Computed values

Within B2GP-PLYP-D3(BJ)//ωB97X-D3(BJ), gaseous GaMe2(acac) (name: (acetylacetonato)dimethylgallium) (remark: not checked against measurements) is found to have a VIE of 8.60 eV, an adiabatic IP of 8.12 eV, an AEA of 0.30 eV and an anion vertical electron detachment energy (VEDE) of 0.63 eV.